At the DFT (r2SCAN) level, Ca$_2$Pt$_2$Ga$_3$Sn [#8] shows a C$_{46}$ of 1.9 GPa.

At the hybrid DFT (HSE06) level, CsYbBr$_3$ [#221] shows a computed E$_g$^dir of 2.99 eV, a bandgap calculated with spin–orbit coupling (SOC) of 2.36 eV and a computed smallest same-k valence-to-conduction gap with SOC of 2.36 eV.